Crystal, Symmetry, System, experimental value, Method, Remark, Result
In2NAs, P3m1, "(10-10) biaxial strain, ε = -1%", -, GGA-PBEsol, -, lattice parameter c 6.512 angstrom; ρ 6.279 g/cc; mean nearest-neighbour distance 2.281 angstrom; distance from arsenic to the closest atom in its first coordination shell 2.532 angstrom; longest As bond length in the first coordination shell 2.634 angstrom; strain perpendicular to the (10-10) plane 1.058 %
CdGeSb4P2, P-6m2, at a pressure of 3 GPa, -, GGA-PBEsol, -, volume 22.3 Å3/atom
Na3As-type Rb3As, P63/mmc, "+2% biaxial strain in the (0001) plane, other dimensions held", -, PBE+D4, doubtful, N(E) within ~0.2 eV of EF 0.099 states/eV per atom
In2Al2P3As, R3m, -2.4% biaxial strain in the (0001) plane, -, GGA-PBE, -, volume 23.4 Å3/atom
ScSbO4, I-4, -, -, GGA-PBEsol, -, volume 26.3 Å3/atom
LaBi5Al2O12, Cm, -, -, SevenNet-0 (machine-learned potential), -, lowest Γ-point phonon frequency excluding acoustic modes (imaginary reported as negative) -100.5 1/cm
HfZrSe2Te2, P2/m, -, -, r2SCAN meta-GGA, -, ρ 6.327 g/cc; mean nearest-neighbour distance 2.748 angstrom; a 6.735 angstrom; unit-cell parameter b 3.901 angstrom; lattice parameter c 6.833 angstrom; lattice parameter β (conventional cell) 93.33 deg
K2TiTeO6, Amm2, -, -, SevenNet-0 (machine-learned potential), -, volume 12.9 Å3/atom
Au3Pd2Cu2Al2, P3m1, uniaxial strain ε = +1.5% along [0001], -, GGA-PBE, -, N(E) within ~0.2 eV of EF 0.342 states/eV per atom
SnCdSeTe, Pm, -, -, r2SCAN meta-GGA, -, N(E) within ~0.2 eV of EF 0.162 states/eV per atom
Li8S3O, Pm-3m, "(001) biaxial strain, ε = +2.25%", -, PET-OMAD-S (machine-learned potential), -, energy relative to the unstrained structure 4.374 meV per atom; mean biaxial stress (tension positive) 2.287 GPa
Rh3Co7, P3m1, +1% biaxial strain in the (0001) plane, -, GGA-PBEsol, -, magnetic moment 1.23 μ_B/atom
SrAs2O6, P-31m, at a pressure of 2 GPa, -, GLLB-SC, -, theoretical band gap Eg 6.54 eV
fluorite titanium dioxide, -, -, "TiO2 (rutile, P42/mnm): shear modulus = 108.1 GPa (isotropic polycrystalline average); TiO2 (tetragonal): Young's modulus = 287 GPa (293 K, polycrystal average from single-crystal data)", GGA-PBE, -, GH 82.27 GPa; E_VRH 222.2 GPa; elastic stiffness coefficient c11 590.4 GPa; elastic stiffness coefficient c44 28.65 GPa
Re2AgIn, P4/mmm, constrained to the Re2AgAl lattice, -, GGA-PBEsol, -, N(E) within ~0.2 eV of EF 0.766 states/eV per atom; Fermi-surface average of vF 4.482 10⁵ m/s
Eu2CrMnSb4, Imm2, constrained to the Eu2CrMnBi4 lattice, -, GGA-PBE, -, mean nearest-neighbour distance 3.046 angstrom; average distance from the Sb site to its first coordination shell 3.141 angstrom